DFT results

Compound	Case	Functional	Remark	Stable charge with the Fermi level at the VBM of 4H-SiC [e]	Stable charge with the Fermi level at the CBM of 4H-SiC [e]
C_i near the interface of nitrided SiO₂ with polar-face 4H-SiC	0.6 Å into the amorphous SiO2 from interface 2, the C face, (000-1), of 4H-SiC against nitrided SiO2, bonded to 1 C + 3 Si at charge +2, bonded to 1 C + 2 Si at charge -4	HSE06 hybrid DFT	one site in one model; shallow levels aren't counted; includes a wider rearrangement of the stack; its depth differs with its charge	2	0.00